Computed values

We ran r2SCAN+rVV10 on AlN(10-10), with one NH2 on each top Al and one H on each top N, after adsorbing 4.3 HCl per nm² (lateral cell area of 0.93 nm²) (remark: from a provisional projection) and found that its ⟨ICOHP⟩ of H–N bonds, added H bound to 1 N is -8.53 eV and its ⟨ICOBI⟩(H–N), added H, CN_N = 1 is 0.76.
When the initially clean β-Si3N4(10-10) surface after adsorption of 4.5 HF molecules per nm² (lateral cell area of 1.32 nm²) is calculated with r2SCAN+rVV10 (remark: a rebuilt layer, which a real surface needn't reach; from a provisional projection), the ⟨ICOHP⟩ of H–N bonds, added H bound to 1 N is -8.68 eV and the ⟨ICOBI⟩(H–N), added H, CN_N = 1 is 0.86.